| formula | symmetry | case | functional | remark | result | expt. |
|---|---|---|---|---|---|---|
| ZnCs2SiTe4 | I-42m, #121 | - | HSE06 | - | atomic volume 38 Å^3/atom | - |
| MgTi2Zr | P4mm | - | PET-MAD-S 1.6 (machine-learned potential) | - | C44 52.19 GPa; polycrystalline Poisson's ratio ν (Hill average) 0.330; longitudinal wave velocity of the polycrystalline aggregate 5.008 km/s; isotropic aggregate VS 2.521 km/s; θD^el 309.7 K | - |
| ZnZr2N | P63/mmc, #194 | - | r²SCAN | - | theoretical bandgap energy 0.0 eV | - |
| VNbO5 | Pmn21, #31 | +1.6% biaxial strain in the (001) plane | PBEsol | - | frequency of the lowest Γ-point optical mode (negative values denote imaginary frequencies) -47.95 cm-1; mean electronic dielectric constant ε∞ 5.475; direction-averaged n(0) 2.340 | - |
| Ti3Se2 | I4/mmm | - | BEEF-vdW | - | atomic volume 19 Å^3/atom | - |
| GaCuAg4As | P4/mmm, #123 | on the lattice of Pd4CuGaAs | r²SCAN | - | density of states within about 0.2 eV of the Fermi energy 0.286 states/eV per atom | - |
| Mo5Zr | Cmmm, #65 | - | PBEsol | - | atomic volume 16 Å^3/atom | - |
| Sn5S2Se3 | R-3m, #166 | - | r²SCAN | - | theoretical bandgap energy 0.0 eV | - |
| Al4NAs3 | Amm2, #38 | +1.5% biaxial strain in the (001) plane, other dimensions held | r2SCAN+D4 | doubtful: the average over energy may be far from the value at the Fermi level itself, and can even change the other way | density of states within about 0.2 eV of the Fermi energy 0.079 states/eV per atom | - |
| AgRuCo | I4mm, #107 | - | PBEsol | - | frequency of the lowest Γ-point optical mode (negative values denote imaginary frequencies) 111.5 cm-1 | - |
| MgWS4 | P2/c | - | rSCAN | doubtful: the gap is so narrow that the bands may be crossed or inverted | theoretical bandgap energy 0.0 eV | - |
| nickel monosilicide | Fm-3m, #225 | - | LDA | doubtful: it includes the strain energy of another functional's geometry | formation enthalpy 0.0 eV per atom | NiSi (Pnma): formation enthalpy -85.3 kJ/mol, or -0.442 eV/atom (298 K) |
| AgAlSiTeSe3 | P1 | - | HSE06 | doubtful: it includes the strain energy of another functional's geometry | E_mix (ref. AgAlSiTe4 and AgAlSiSe4, both I-4) 9.063 meV/atom | - |
| TlHfS2Cl | P21/m | - | PBEsol | doubtful | me* 0.76 mₑ | - |
| RuNb3 | Immm, #71 | - | r²SCAN | - | a 3.220 Å; b-axis lattice constant 4.543 Å; lattice parameter c 9.177 Å; ρ 9.396 g/cm3; average nearest-neighbour interatomic distance 2.778 Å | - |
| Sn2GeSi | P-4m2, #115 | - | GFN1-xTB (tight binding) | - | K0 66 GPa | - |
| AlTiNb | Imma, #74 | on the lattice of NbVAl | MS-PBEl | - | density of states within about 0.2 eV of the Fermi energy 0.886 states/eV per atom | - |
| Zn5S4Te | R3m, #160 | at 4.5 GPa | HSE06 | - | theoretical bandgap energy 1.3 eV | - |
| In5Hf | Cmmm, #65 | - | PBEsol | - | formation enthalpy 0.0 eV per atom | - |
| RuO2 | P42/mnm | -0.75% biaxial strain in the (001) plane | HSE06 | without LO-TO splitting | highest Γ-point phonon frequency 738 cm-1 | unstrained RuO2 (rutile, P42/mnm): highest zone-centre phonon 716 cm⁻¹ (single crystal, B2g, highest of Raman-active modes only, Raman scattering) |
| Au2Ta | P6/mmm, #191 | - | GW (G0W0@PBE) | - | density of states within about 0.2 eV of the Fermi energy 0.277 states/eV per atom; Fermi-surface average of vF 7.460 10⁵ m/s | - |
| C2S | C2/c, #15 | - | PBEsol | - | total (electronic + ionic) dielectric constant 9 | - |
| Al4Hf2La | I4/mmm, #139 | - | r²SCAN | - | formation enthalpy -0.4 eV per atom | - |
| InAl5As3Bi3 | P3m1, #156 | - | HSE06 | - | formation enthalpy -0.2 eV per atom | - |
| Tl2Se5 | I4/m, #87 | - | r²SCAN | doubtful | me* 0.48 mₑ | - |
| Y2Ag2TeSe3 | Cm | - | TASK | - | me* 0.41 mₑ | - |
| ScRbSe2 | R-3m, #166 | - | PBEsol | - | me* 0.61 mₑ | - |
| Ge4S3Se3Te2 | P3m1, #156 | on the lattice of Sn4S3Se3Te2 | LDA | - | theoretical bandgap energy 0.0 eV | - |
| AgCa2LiBr6 | R3, #146 | - | PBEsol | - | C33 40.63 GPa; C44 9.95 GPa; polycrystalline Poisson's ratio ν (Hill average) 0.362; longitudinal wave velocity of the polycrystalline aggregate 3.167 km/s; isotropic aggregate VS 1.474 km/s; θD^el 163.2 K | - |
| Mg5S2SeTe2 | R3m, #160 | - | HSE06 | - | formation enthalpy -1.3 eV per atom | - |
| Au2BrI | P-421m, #113 | - | PET-MAD-S 1.6+D3(BJ) (machine-learned potential) | - | atomic volume 29 Å^3/atom | - |
| Mn2CuGe | P4/mmm | - | rSCAN | - | magnetic moment per atom 1.6 μ_B/atom | - |